Computed values

compound; space group; system; functional; defect formation energy [eV]
yttrium scandium oxide (Y3ScO6); Cmc21, No. 36; neutral Y-on-Sc antisite (YSc), 40-atom cell, from the pure elements; r2SCAN meta-GGA; 0.44
PdPbF6; R-3m; neutral H interstitial, 32-atom cell, from the pure elements; DFT (PBEsol); -0.30